r2SCAN+rVV10 run on Se5TeW3 [R3m] finished: density = 9.24 g/cm³, energy above competing phases = 24 meV/atom, cohesive energy = 5.08 eV/atom